* ordered TiNiGe0.5Si1.5 (space group Pm, No. 6), +2% biaxial strain in the (001) plane: DFT (LDA) density of states within about 0.2 eV of the Fermi level 0.608 states/eV per atom, energy relative to the unstrained cell 7.028 meV/atom, mean in-plane stress, positive in tension 4.117 GPa
* Cu2In3 (space group C2/m): r²SCAN+D3(BJ) density of states within about 0.2 eV of the Fermi level 0.335 states/eV per atom
* La2NiZnSb4 (space group P-4m2), at 4 GPa: DFT-PBEsol density of states within about 0.2 eV of the Fermi level 0.317 states/eV per atom
* Mg2FeO6, 2D form: DFT-PBEsol (remark: doubtful: the run may have ended in a false, metastable or unconverged electronic or spin state) density of states within about 0.2 eV of the Fermi level 1.415 states/eV per atom, spin polarisation near the Fermi level -3.51 %, largest spin moment on one atom 2.244 μB
* SnReS2Se2 (space group P-6m2, No. 187): PBE+D3(BJ) density of states within about 0.2 eV of the Fermi level 0.567 states/eV per atom
* ordered Zr0.5Ti0.5Si2 (space group Amm2, No. 38): DFT-PBEsol density of states within about 0.2 eV of the Fermi level 0.232 states/eV per atom
* Ti3Nb2N5 (space group R-3m, No. 166), -2.4% biaxial strain in the (10-10) plane: PW91 density of states within about 0.2 eV of the Fermi level 0.399 states/eV per atom
* ordered Mg0.5Hg0.25Zn0.25S (space group P4mm, No. 99): PBE+D3 density of states within about 0.2 eV of the Fermi level 0.078 states/eV per atom